ZrTi9Ge6 [Amm2, orthorhombic], biaxial ε∥ = -0.8%, (010) plane by DFT-PBEsol -> volume 15.8 Å³ per atom